First-principles data

According to BEEF-vdW on rev-vdW-DF2 geometries, an ordered monolayer of the thiol C2H6S (R-SH → RS* + ½ H2, R = ethyl) on bare Cu(100) substrate (packing density 5.26 molecules/nm², 2 per supercell) (remark: not checked against measurements) has a work function Φ of the uncoated substrate of 4.74 eV.